Simulation summary

compound  system  functional  remark  result
2H-aluminium nitride  C-Ca pair (CN–CaAl), charge +1, spin 1/2, about Cs symmetry, nucleus: Al with 3 N at 1.87 Å and 1 C at 1.97 Å, 3.3 Å from the atom with the most spin  r2SCAN on HSE06 geometries  this charge is never the stable one  quadrupole coupling eQVzz/h of ²⁷Al 3.68 MHz; net spin on the atom (in its Voronoi cell) 0.000 electrons
α-aluminum(III) oxide  Ge-Ge pair (GeAl–GeAl), charge +1, spin 1/2, about C3 symmetry, nucleus: Al with 6 O at 1.83 to 2.00 Å, 3.4 Å from the atom with the most spin, mean of 3 alike  DD-PBE0 on HSE06 geometries  this charge is never the stable one; the sign means little, as η is near 1  quadrupole coupling eQVzz/h of ²⁷Al -3.01 MHz